Computed values

Task: estimate the a learned potential, at 300 K with vibrations, on a structure that the potential relaxed and DFT didn't result for Dy3Hg2TlSn2 (space group Cmcm).
Answer: V(300 K) from an ML potential including phonons 25.02 Å³ per atom

Q: What does a learned potential, at 300 K with vibrations, on a structure that the potential relaxed and DFT didn't give for SmSnGe (space group Cmcm)?
A: The V(300 K) from an ML potential including phonons is 24.47 Å³ per atom.

Q: What does a learned potential, at 300 K with vibrations, on a structure that the potential relaxed and DFT didn't give for Zr5Tl3Sb (space group P6_3/mcm)?
A: The V(300 K) from an ML potential including phonons is 22.50 Å³ per atom.

Q: What does a learned potential, at 300 K with vibrations, on a structure that the potential relaxed and DFT didn't give for Hf2Zr3Ir3H (space group P6_3/mcm)?
A: The V(300 K) from an ML potential including phonons is 17.06 Å³ per atom.